{"compound": "hydroxylated α-cristobalite SiO₂(101) (single silanols, 4.9 OH/nm²)", "system": "C atom (in a molecule with no bond to the surface; bonded to H, C and N; one of 2 alike) of intact adsorbed imidazole, surface concentration Γ = 0.61 nm⁻²", "method": "r2SCAN ΔSCF on r2SCAN+rVV10 geometries", "remark": "not checked against measurements", "core-level C 1s binding-energy shift (relative to C bonded to H, C and N in gaseous imidazole, a mean over 2 such atoms) [eV]": -0.26, "initial-state part of the C 1s shift (relative to C bonded to H, C and N in gaseous imidazole, a mean over 2 such atoms) [eV]": 0.48, "final-state (screening) part of the C 1s shift (relative to C bonded to H, C and N in gaseous imidazole, a mean over 2 such atoms) [eV]": -0.74}